Simulation summary

| compound | symmetry | case | method | result |
|---|---|---|---|---|
| Cd3TeS2 | Fdd2 | F on Te's site, in the growth that favours it most | r²SCAN+rVV10 with HSE06 band edges | formation energy with Fermi level in mid gap 0.73 eV |
| MnRuRhSb | F-43m | neutral Rh vacancy, Rh-rich | r²SCAN | formation energy 0.6 eV |
| monoclinic C8HN4O2Rb (1 0 1) | P21/c, monoclinic | OH (out of C3OH) termination above CN (out of CN2), a half layer of Rb2C8O2N2, N (out of CN2), 3 C (out of C3OH) and N, from the bulk band edges | r²SCAN+rVV10 | electron affinity 4.1 eV |
| tetragonal Ca5Zn3 (1 1 0) | I4/mcm, tetragonal | 2 Ca termination above Ca2Zn2 and, on the other side, Zn termination above Ca4Zn2 | r²SCAN | mean surface energy 0.70 J/m²; mean tensile surface stress averaged over directions 0.2 N/m |